Calculated properties

amorphous Ta2O5 with 4.7 OH per nm², tetrakis(dimethylamido)hafnium adsorbed on a full inhibitor layer of (dimethylamino)trimethylsilane (bound by SiMe3(NMe2) + H* → SiC3H9* + C2H7N; 3.9 per nm²), less one molecule per cell,, 1.27 nm² cell
functional: ωB97M-V//r²SCAN+rVV10
remark: not checked against measurements; one patch of a glass that a learned potential made; the slab has a lower form
energy of molecular adsorption, with negative values meaning bound: -0.67 eV

Sn-alloyed CaTiO₃ perovskite with 2 Sn on the Ti sublattice per 8 formula units, SQS, no configurational averaging, zero stress, space group: P21
functional: r²SCAN+rVV10
remark: not checked against measurements
maximum displacement d_max of O from its ideal site: 0.63 Å